Simulation summary

## Cs2CeInCl6 in Fm-3m, cubic
r2SCAN meta-GGA results
largest atomic moment: 1.00 μB
magnetisation: 0.03 T
lead of parallel spins over the best other order: 0.0 meV per magnetic atom

## MgVICl3 in P3m1, trigonal
r2SCAN+U results
density: 3.29 g/cm³
energy above competing phases: 46 meV/atom